DFT results

1. cubic Ir1 Mg1 Ni1 Sc1 [F4̄3m]: DFT (LDA) formation energy -0.58 eV per atom
2. monoclinic Ca4 Se5 Sr2 Te1 [C2]: PET-MAD-S 1.6 (machine-learned potential) formation energy -2.26 eV per atom
3. rhombohedral Hg3 Mg1 S2 Te2 [R3m]: vdW-DF2 formation energy -0.24 eV per atom
4. trigonal Ge2 Sr1 Te3 [P3̄m1]: DFT (LDA) formation energy -0.57 eV per atom
5. Ba2MgInAl6 [C222]: DFT-HSE06 formation energy -0.28 eV per atom
6. rhombohedral Hg1 Mg1 S5 Zn3 [R3m]: MACE-MPA-0 (machine-learned potential) formation energy -0.78 eV per atom
7. orthorhombic Al1 H2 K1 [Cmcm]: DFT (LDA) (remark: doubtful: it includes the strain energy of another functional's geometry) formation energy -0.25 eV per atom
8. rhombohedral O1 Sb1 Y1 Zn1 [R3̄m]: MACE-MPA-0 (machine-learned potential) formation energy -1.65 eV per atom
9. Sc2MgO4 [R3m]: DFT-HSE06 formation energy -3.40 eV per atom
10. CsRbPb2F6 [Pm]: DFT-PBEsol formation energy -2.44 eV per atom
11. rhombohedral Au1 In2 Sb1 Sn2 [R3̄m]: rMS-RPBEl formation energy -0.05 eV per atom
12. tetragonal Cu1 In3 Lu1 [I4mm]: DFT-r2SCAN formation energy -0.22 eV per atom
13. monoclinic Bi2 Sn2 Te5 [Cm]: DFT-HSE06 formation energy -0.22 eV per atom
14. monoclinic Ca3 Cl1 I2 In3 S3 [Cm]: r2SCAN+rVV10 formation energy -1.61 eV per atom
15. rhombohedral Sn1 Te2 Zn1 [R3̄m]: DFT-HSE06 formation energy -0.26 eV per atom
16. tetragonal P1 Sc1 Ti1 [P4/nmm]: TPSS formation energy -1.21 eV per atom
17. Ba2Mg2AlGa5 [C222]: DFT-r2SCAN formation energy -0.44 eV per atom
18. RhCo4 [R-3m]: DFT-PBEsol formation energy 0.08 eV per atom
19. Mg2ZnNi [P4/mmm]: rMS-RPBEl formation energy -0.08 eV per atom
20. SrLi4P2 [R-3m]: PET-MAD-S 1.6 (machine-learned potential) formation energy -0.97 eV per atom
21. monoclinic Ca6 S1 Se4 Te1 [C2/m]: PET-MAD-S 1.6 (machine-learned potential) formation energy -2.27 eV per atom
22. trigonal Ag2 Cu1 Pt3 [P3̄m1]: DFT-HSE06 formation energy -0.14 eV per atom
23. tetragonal Au1 Ca1 N1 [P4₂/mmc]: DFT-r2SCAN (remark: doubtful) formation energy -0.52 eV per atom
24. rhombohedral Cd5 Mg2 Te7 [R3m]: PBEsol+D3(BJ) (remark: doubtful: it includes the strain energy of another functional's geometry) formation energy -0.39 eV per atom
25. cubic Ni1 P1 Rh1 [F4̄3m]: WC formation energy -0.65 eV per atom
26. Tl3VS4 [I-43m]: DFT-HSE06 formation energy -0.66 eV per atom
27. monoclinic Cd3 Si2 Sn2 Sr2 Zn1 [C2]: DFT-PBEsol formation energy -0.28 eV per atom
28. tetragonal ordered Sr₂Sb₀.₅As₀.₅ [P4/mmm]: AM05 formation energy -0.75 eV per atom
29. orthorhombic Ag1 Ba1 Ga1 Zn2 [Imm2]: PET-OMAD-S (machine-learned potential) formation energy -0.24 eV per atom
30. orthorhombic Cu2 Ti1 [Cmcm]: AM05 (remark: doubtful: it includes the strain energy of another functional's geometry) formation energy -0.11 eV per atom
31. trigonal Au3 In2 Mg1 [P3̄m1]: MACE-MPA-0 (machine-learned potential) formation energy -0.29 eV per atom
32. cubic Cu1 Hf1 Mo1 Ti1 [F4̄3m]: MS1 formation energy -0.12 eV per atom